First-principles data

| formula | functional | remark | result |
|---|---|---|---|
| Ti2GaN(10-10) [P6_3/mmc] on InSb(110) [F-43m] | r2SCAN+rVV10 with HSE06 band edges | this method failed a lab check: a barrier's change between two metals on one substrate | electron barrier 0.0182 eV; hole barrier 0.0706 eV |
| Fm-3m CoSi2(111) on P-3m1 CaMg2Bi2(0001) | r2SCAN+rVV10 with HSE06 band edges | this method failed a lab check: a barrier's change between two metals on one substrate | electron barrier 0.646 eV |
| Pm-3m MgAu(110) on Fm-3m MgO(100), fit 2 | r2SCAN+rVV10 with HSE06 band edges | this method failed a lab check: a barrier's change between two metals on one substrate | electron barrier 3.34 eV; hole barrier 3.35 eV |
| PdTe2(0001) [P-3m1] on ZrCl2(0001) [R3m], fit 2 | r2SCAN+rVV10 with HSE06 band edges | this method failed a lab check: a barrier's change between two metals on one substrate | electron barrier 1.16 eV; hole barrier 0.213 eV |